hydroxylated α-cristobalite SiO2(101) (single silanols, 4.9 OH/nm²), surface O atom (bonded to Si, and to Sb of the adsorbate; 0.4 Å below the adsorbate-free surface's top heavy atom) beside the adsorbed product of the step O-Sb(OEt)2* + Te(SiMe3)2 → O-Sb(OEt)(Te(SiMe3))* + SiMe3(OEt) (earlier: Sb(OEt)3 binds at O-H and loses OEt as EtOH), coverage 0.61 per nm² by PBEsol ΔSCF on r2SCAN+rVV10 geometries (remark: its lab check passed, but had no case like this; the product may have lower forms; less sure, as electrons probably drifted into a level that the hole pulls down) -> core-level O 1s binding energy (from the vacuum level of the adsorbate-free surface, calibrated to one measured line) 536.80 eV, core-level O 1s binding-energy shift (relative to the substrate's own line) -1.14 eV
hydroxylated monoclinic HfO2(-111), with 2.3 terminal OH and 2.3 bridging OH per nm², O atom (in C8H19N2OW; bonded to H and W, and to Hf of the surface) of the adsorbed product of the step O-W(NtBu)2(NMe2)* + H2O → O-W(NtBu)2(OH)* + HNMe2 (earlier: W(NtBu)2(NMe2)2 binds at O-H and loses NMe2 as HNMe2), coverage 0.76 per nm² by HSE06 ΔSCF on r2SCAN+rVV10 geometries (remark: its lab check passed, but had no case like this; the product may have lower forms) -> core-level O 1s binding energy (from the vacuum level of the adsorbate-free surface, calibrated to one measured line) 537.58 eV, core-level O 1s binding-energy shift (relative to the substrate's own line) 2.38 eV
bare monoclinic ZrO2(-111), surface O atom (bonded to 2 Zr, and to Al of the adsorbate; level with the adsorbate-free surface's top heavy atom) beside intact adsorbed AlEt3, coverage 0.75 per nm² by HSE06 ΔSCF on r2SCAN+rVV10 geometries (remark: its lab check passed, but had no case like this) -> core-level O 1s binding energy (from the vacuum level of the adsorbate-free surface, calibrated to one measured line) 534.87 eV, core-level O 1s binding-energy shift (relative to the substrate's own line) -0.30 eV